DFT results

We ran r²SCAN on RaCrSeO6 [P312] (at 6 GPa) and found that its lattice constant a is 4.945 Å, its unit-cell parameter c is 5.783 Å, its crystallographic density Dx is 6.142 g/cm³, its mean nearest-neighbour (NN) spacing is 1.908 Å and its ⟨dNN⟩ (Cr site, 6-fold coordination) is 1.898 Å.

We ran r2SCAN+D3(BJ) on NbOBrI₂ [C2/m, #12] (+1% biaxial strain in the (010) plane) and found that its lattice constant a is 14.28 Å, its cell length b is 3.847 Å, its unit-cell parameter c is 12.33 Å, its crystallographic density Dx is 4.903 g/cm³, its mean nearest-neighbour (NN) spacing is 2.377 Å and its shortest Nb–neighbor distance in the first coordination shell is 1.928 Å.